Computed values

## (001) tetragonal MgHfSb surface (space group P4/nmm, no. 129), slab thickness = 14.7 Å
PBEsol+SOC results
remark: doubtful: it includes the strain energy of another functional's geometry
E_surf: 0.6 J/m^2